diffusion of the interstitial H along the (114)[1-10] symmetric tilt grain boundary in C11b WSi2 by RPBE (remark: not checked against measurements) → defect formation energy at the boundary minus that of the same defect in bulk WSi2 -1.00 eV